Calculations on a 2D sheet of NbSe2Br2 in #12 (2 layers) with r²SCAN+D3(BJ)-ATM yield a cleaving energy of 0.22 J/m^2. With TASK, we obtain for a neutral Sn vacancy in K2CoSnO4 in I-4 (32-atom cell) a total spin moment per cell of 16 μB and a maximum atom-resolved spin moment of 2.951 μB.